Simulation summary

La2Sb2O4I3Br in I4mm / OFR2 / hole effective mass m_h* harmonically averaged over directions: 1.301 m₀